First-principles data

According to r²SCAN, vacancy-mediated migration of gold in tetragonal Nb4N3 (space group I4/mmm) (on Nb's site, paired with a vacancy of Nb) has a Bader charge on Au at the saddle point of -0.47 e, a magnetic moment of Au at the transition state of 0 Bohr magnetons, a relaxation volume at the saddle point of 3.9 Å3, a shortest Au–N separation in the transition-state geometry of 2.47 angstrom and a shortest Au–Nb separation in the transition-state geometry of 2.65 angstrom.